CNC(CH2)NC* → CH2CNC* + CN* on Rh(111) / RPBE//rev-vdW-DF2 / barrier height from the adsorbed reactant to the transition state: 1.71 eV
isolated slab with 8 metal-atom layers built from bulk P42/nmc Hf0.5Zr0.5O2 in the (112) orientation, indexed on a 3.6 × 3.6 × 5.2 Å cell, Hf and Zr in alternate planes, with 1 × (3 O replaced by 2 N) on each face per 37 Å² cell / r2SCAN+rVV10 (remark: not checked against measurements) / energy of the parent bulk crystal relative to the bulk monoclinic (P21/c) phase: 94.9 meV per cation
N-doped Pca2₁ ZrO2 with N substituting on 3.12% of the anion sublattice and compensating O vacancies on 1.56% of O sites, film orientation: (001), biaxial strain: +2%, cell: Zr32O61N2, single domain, long axis: 1, polarization direction (fluorite reference): 3 / r2SCAN+rVV10 (remark: not checked against measurements) / piezoelectric coefficient e33: -1.87 C m⁻² / piezoelectric coefficient e31: -2.60 C m⁻² / piezoelectric coefficient e32: -1.93 C m⁻² / piezoelectric coefficient e15: -0.46 C m⁻² / piezoelectric coefficient e24: 0.56 C m⁻²
free-standing brookite TiO2(001) slab with 6 cation layers, Miller indices referred to a 9.2 × 5.4 × 5.1 Å cell, 2 HF adsorbed per 50 Å² surface cell on each side / r2SCAN+rVV10 (remark: not checked against measurements) / ECN of cation layer 1 from each surface, averaged over the two sides: 4.8 / ECN of cation layer 2 from each surface, averaged over the two sides: 5.7 / ECN of cation layer 3 from each surface, averaged over the two sides: 5.7
moly disilicide [I4/mmm], Ga_Mo center / RPBE + defect scattering theory (remark: not checked against measurements; only the initial slope, as a whole at.% may add far less; may not be converged with the cell's size) / orientationally averaged specific residual resistivity (dilute limit): 199 μΩ cm per at.%
clean Si-Co-Si trilayer-terminated CoSi2(111), O atom (bonded to C, and to Si of the surface) of intact adsorbed Mo(CO)6, coverage = 0.91/nm2 / r2SCAN on r2SCAN+rVV10 geometries (remark: at best metastable, as a reacted form is lower) / ground-state QTAIM charge of O: -1.33 e / final-state Bader charge of O, including the core-hole charge: -0.84 e / Bader electrons gained by the adsorbate upon core-hole creation (overestimates the charge transfer): 0.83
reactant-complex minimum on the gas-phase potential energy surface for Al(CH3)3 + HOSiH2OSiH2OH → Al(OSiH2OSiH2OH)(CH3)2 + CH4, singlet; path: proton relay through the neighboring OH; second reactant: a molecular model of a pair of neighbouring silanols; surface modeled: silica / PW6B95-D3(BJ)//ωB97X-D3(BJ) (remark: not checked against measurements) / enthalpy at 298 K with respect to the infinitely separated reactants: -77.4 kJ/mol
neutral Kr atom interacting with a neutral Hf atom in vacuum, minimum-energy electronic state among those found / scalar-relativistic r2SCAN / energy of the second-lowest electron configuration found relative to the lowest at r = 3 Å: 0.04 eV / energy of the second-lowest electron configuration found relative to the lowest at r = 3.25 Å: 0.02 eV
TiN (100), bare, reaction Ru(EtCp)(dmpd) → Ru(EtCp)* + dmpd* (Ru(EtCp)(dmpd) = (2,4-dimethylpentadienyl)(ethylcyclopentadienyl)ruthenium) at a full inhibitor layer of bis(dimethylamino)dimethylsilane (bound by SiMe2(NMe2)2 → SiC4H12N* + C2H6N*; 1.1 per nm²), less one molecule per cell,, 10 Pa gas pressure, 1.78 nm² cell / transition-state theory on r2SCAN+rVV10 (remark: not checked against measurements; from a constrained structure, not a true saddle; its electronic state is in doubt; with estimated vibrations) / Arrhenius E_a of the reaction from the adsorbed state at 250 °C: 2.40 eV / log₁₀ of the Arrhenius prefactor for the surface reaction starting from the adsorbed state, in s⁻¹, at 250 °C: 13.6 / log10 of the first-order rate constant for reaction of the adsorbed species, in s⁻¹, at 250 °C: -9.6
N on Si's site near the interface of HfO2/SiO2 on Si0.75Ge0.25(001) strained to Si, 2.7 Å into the Si0.75Ge0.25 from interface 1, its upper (001) face against SiO2 / HSE06 hybrid DFT (remark: one site in one model; shallow levels aren't counted) / lowest-energy charge state with the Fermi level at the Si0.75Ge0.25 valence band edge: 0.00 e / q (E_F at Si0.75Ge0.25 CBM): -1 e
low-density amorphous InGaZnO4 (5.53 g/cm³), Zn atom (bonded to 4 O; 3.81 Å from the defect) at an O vacancy holding two H (charge +2; as one H on metal and a hydroxyl; the missing O was bonded to 4 In; nearest metals In at 2.3 Å, In at 2.3 Å, In at 2.3 Å, In at 2.6 Å and Ga at 3.6 Å) / r2SCAN meta-GGA (remark: such values missed their lab check; a learned potential made the glass) / ⁶⁷Zn quadrupolar coupling constant C_Q: 26.3 MHz / EFG asymmetry parameter η: 0.59
amorphous SiO2 with one added Cu atom, for q = 0, averaged over cells with only the lowest-energy site of each counted / r2SCAN meta-GGA (remark: a learned potential made the glass) / Cu Bader charge: 0.41 e / total spin magnetic moment: 1 μ_B
SiCl2OCH(CH2N(CH3)2)(CH3) adsorbed on Ni/Si-terminated NiSi(010) (axes b < a < c) / rev-vdW-DF2 (remark: the surface itself rearranges) / net Bader charge of the adsorbate: -0.70 e / change in work function due to adsorption of one adsorbate per 1.73 nm²: -1.10 eV / highest harmonic vibrational frequency of the adsorbate: 3051 cm^-1
product complex of the gas-phase oxygen transfer Ru(PhEt) + N2O → RuO(PhEt) + N2, triplet; PhEt: ethylbenzene / PBE0-D3(BJ)//ωB97X-D3(BJ) (ωB97X-V for some structures) (remark: not checked against measurements) / enthalpy at 298 K with respect to the infinitely separated reactants: -284.0 kJ/mol
Si(100) 2×1 with both atoms of every dimer bearing one H, etch step (*O)(*Si)(*SiH)SiF + HF(g) → (*O)(*SiH)SiF2 + *SiH (HF breaking the Si-Si back bond; O inserted in one of its back bonds), periodic surface cell, 1.18 nm² in area / r2SCAN+rVV10 / interatomic Si-F distance in the activated complex (bond made by the reaction): 1.93 Å / interatomic Si-H distance in the activated complex (bond made by the reaction): 1.96 Å / interatomic F-H distance in the activated complex (bond cleaved by the reaction): 1.04 Å / Si-Si interatomic distance at the saddle point, a bond the reaction breaks: 2.73 Å / ν_imag of the transition state (lower bound): 436 cm^-1
rutile germanium oxide [P4_2/mnm], Ag_Ge center, lowest formation energy configuration for each q / r2SCAN meta-GGA (remark: not checked against measurements) / (0/+1) CTL above the VBM: 0.27 eV / dε(+1/0)/dP, referenced to the VBM: 17 meV/GPa / shift per unit pressure of the (+1/0) trap depth measured from the conduction band edge, E_C − E_T: 34 meV/GPa
neutral Cl atom interacting with a neutral Rh atom in vacuum, minimum-energy electronic state among those found / scalar-relativistic r2SCAN / energy of the second-lowest electron configuration found relative to the lowest at r = 2 Å: 0.09 eV
amorphous In-Ga-Zn oxide (In:Ga:Zn = 5:1:6), Zn atom (bonded to 5 O; to 4 O without the defect; 2.61 Å from the defect) at interstitial H (charge +1; as a hydroxyl; nearest metals Zn at 2.6 Å, Ga at 2.7 Å, Zn at 2.8 Å, Zn at 2.8 Å and In at 2.9 Å) / HSE06 on r2SCAN geometries (remark: such values missed their lab check; a learned potential made the glass) / ⁶⁷Zn quadrupolar coupling constant C_Q: -27.7 MHz
the reaction CHCHCHCHCC* → CCHCHCHCC* + H* on Mo/N-terminated β-Mo2N(001) / r2SCAN+rVV10//rev-vdW-DF2 (remark: the same calculation in rev-vdW-DF2 missed its lab check) / barrier height from the adsorbed reactant to the transition state: 0.71 eV
S substituting for O at the 180° domain wall on (21-30) in wurtzite ZnO, IDB* structure, kink-kink separation 2.5 cells, kink-mediated wall motion using the existing kinks, defect charge state q = 0, areal density 1/(89 Å²) on the wall / r2SCAN+rVV10 (remark: not checked against measurements) / defect–domain-wall binding energy (positive = attractive): 0.017 eV / unsigned energy difference of the defect between the two domains: 0.000 eV
InGaZnO4 (space group R3m) doped with 3.1×10²¹ cm⁻³ Lu on 25% of the Ga sites, Ga and Zn ordered into separate layers, periodic impurities in the neutral charge state, lattice vectors from r2SCAN before doping, SOC off / HSE06 on r2SCAN geometries (remark: not checked against measurements) / electron–dopant coupling strength (RMS matrix element × cell volume, Δk = 1.12 Å⁻¹, 2.69 eV from the CB edge): 67 eV Å³
Si0.5Ge0.5(100)-(2×1):H with one H per dimer atom, Zr atom (bonded to 4 Cl and H) of intact adsorbed ZrCl4, coverage = 0.82/nm2 / r2SCAN ΔSCF on r2SCAN+rVV10 geometries (remark: not checked against measurements; one random arrangement of the alloy; less sure, as electrons probably drifted into a level that the hole pulls down; less sure for a transition metal in a compound) / Zr 3d5/2 binding energy shift relative to Zr bonded to 4 Cl in gas-phase ZrCl4: -2.01 eV / final-state term of ΔBE(Zr 3d5/2) vs. gas-phase ZrCl4 (reference Zr bonded to 4 Cl): -1.67 eV
gaseous SiH(NSi2H6), name: (disilylamido)hydridosilicon / ωB97X-D3(BJ) / charge of the central silicon atom in the Hirshfeld scheme: 0.23 e / Hirshfeld net atomic charge of the lone H substituent at the central Si: -0.10 e / Hirshfeld charge on the disilylamido ligand: -0.14 e
indium zinc oxide (amorphous, 2 In per 1 Zn), O atom (bonded to 2 In and 1 Zn; 2.04 Å from the defect) at an O vacancy holding two H (charge +2; as one H on metal and a hydroxyl; the missing O was bonded to 4 In; nearest metals In at 2.1 Å, In at 2.2 Å, In at 2.7 Å, In at 3.1 Å and In at 3.5 Å) / r2SCAN meta-GGA (remark: such values missed their lab check; a learned potential made the glass; the sign means little, as η is near 1) / oxygen-17 quadrupolar coupling C_Q: 4.35 MHz / EFG asymmetry parameter η: 0.97